First-principles data

Formula  Case  Theory  Remark  Atoms-in-molecules (AIM) charge of the reacting W atom at the transition state [e]  Atoms-in-molecules (AIM) charge of the reacting Ru atom at the transition state [e]  Atoms-in-molecules (AIM) charge of the reacting C atom at the transition state [e]
bare W(110)  reaction Ru(tmm)(CO)3 → Ru(tmm)(CO)2* + CO* (Ru(tmm)(CO)3 = tricarbonyl(trimethylenemethane)ruthenium) at a full inhibitor layer of acetic acid (bound by AcOH → C2H3O2* + ½ H2; 7.4 per nm²), less one molecule per cell,, 1.48 nm² cell  r2SCAN+rVV10  an unconfirmed saddle; the inhibitors move aside, over an unknown barrier  0.10  0.75  1.10